Computed values

crystal  symmetry  functional  bulk modulus B0 [GPa]
rhombohedral Ca4LaBiTa2O12  R3  r2SCAN meta-GGA  119
trigonal yttrium thorium nitride (YTh5N4)  P-3m1  r2SCAN meta-GGA  104
cubic strontium lanthanum oxide (Sr21La6O26)  Fm-3m  r2SCAN meta-GGA  96
cubic tin sulfide (Sn3S4)  Pm-3m  r2SCAN+rVV10  70
YGa  Cmcm  r2SCAN meta-GGA  72
cubic PtZn3 intermetallic  Pm-3m  r2SCAN meta-GGA  149
orthorhombic barium titanium oxide (Ba2TiO4)  Pnma  r2SCAN meta-GGA  63
monoclinic Ni2Te3O8  C2/c  r2SCAN meta-GGA  58
cubic scandium palladium germanide (ScPd2Ge)  Fm-3m  DFT (PBEsol)  146
monoclinic strontium oxide (SrO2)  C2/c  r2SCAN+rVV10  53
rhombohedral Na2Li2Zn15 intermetallic  R-3m  r2SCAN meta-GGA  64
rhombohedral lithium niobium nitride (Li2Nb3N4)  R-3m  r2SCAN meta-GGA  196